Calculated properties

With r2SCAN meta-GGA, we obtain for Pt2Cu (Pnma) an ε_2 at 3 eV excluding the intraband (Drude) term of 11 and an ε_2 at 5 eV excluding the intraband (Drude) term of 5.2.